Computed values

Ga$_3$B$_2$As$_4$Sb (R3m) / r²SCAN / density 5.410 g/cm³ / mean distance to the nearest neighbour 2.249 Å / lattice constant a 3.828 Å / lattice constant c 47.32 Å / mean distance from the B site to its 4 nearest neighbours 2.257 Å
CuInSnTe$_4$ (I$\bar{4}$) / r2SCAN+SOC (remark: doubtful) / mean electron effective mass 0.32 m_e
TaNb2N3 (Imm2) / SevenNet-l3i5+D3(BJ) (machine-learned potential) / volume 10.7 Å³/atom
KTlS$_2$ (P$\bar{6}$m2) / PBEsol+D3(BJ) / formation energy -0.69 eV/atom
CsKLuInCl6 (R3), on the lattice of CsKScInCl6 / r²SCAN / mean distance to the nearest neighbour 2.758 Å / mean distance from the Lu site to its 6 nearest neighbours 2.576 Å
In$_4$As$_3$P (Cm) / N12 / theoretical band gap 0.00 eV
Cu$_2$HgSnS$_3$Te (Cm) / HSE06 / volume 23.6 Å³/atom
BAl$_4$AsSb$_4$ (R3m) / r²SCAN (remark: without LO-TO splitting) / highest zone-center phonon frequency 552 cm-1
NbSi$_5$Mo$_2$Ru$_4$ (I4/mmm) / PBEsol / density of states within about 0.4 eV of the Fermi level 0.501 states/eV per atom / shear modulus (Hill average) 90.10 GPa / Young's modulus (Hill average) 242.2 GPa / elastic constant C11 378.1 GPa / elastic constant C12 198.2 GPa / elastic constant C13 193.8 GPa
BaEu3Zn2 (P4mm) / HSE06 / net magnetic moment 3.73 μB/atom
GePb$_2$C$_2$Sn (P3m1) / PET-OMat-S (machine-learned potential) / lowest optical phonon at the zone centre (negative if imaginary) 27.40 cm⁻¹
La4Au3Li (P4/mmm) / PET-OMat-S (machine-learned potential) / shear modulus (Hill average) 15.81 GPa / Young's modulus (Hill average) 42.31 GPa / elastic constant C11 76.54 GPa / elastic constant C12 34.15 GPa / elastic constant C13 32.50 GPa / elastic constant C33 50.37 GPa